First-principles data

gaseous Nb(OEt)2, name: diethoxoniobium; ωB97M-V//ωB97X-D3(BJ); ground-state spin multiplicity 4
bare Mo(110), bis(ethylcyclopentadienyl)ruthenium adsorbed on a full inhibitor layer of bis(dimethylamino)dimethylsilane (bound by SiMe2(NMe2)2 → SiC6H17N2* + ½ H2; 2.0 per nm²), 1.54 nm² cell, gas at 10 Pa; transition-state theory on rev-vdW-DF2//r²SCAN+rVV10 (remark: not checked against measurements; with estimated vibrations); log10 of the equilibrium fractional coverage by the intact molecule, ignoring reactions (250 °C) -8.6